{"formula": "free-standing Hf0.5Zr0.5O2 slab (parent phase: tetragonal P42/nmc, orientation: (100), cation layers: 8)", "case": "indexed on a 3.6 × 3.6 × 5.2 Å cell, Hf and Zr in alternate planes, with 2 H2O taken up on each face per 37 Å² cell", "xc": "r²SCAN+rVV10", "remark": "not checked against measurements; the bare film is only metastable; sensitive to the arrangement of H", "ionization potential change ΔI compared with the bare slab (bulk valence band top to vacuum level, both faces averaged) [eV]": -1.63}